r2SCAN+D3(BJ) gives Ca2CdI6 (space group C2/m) a V/N of 39.1 Å3/atom.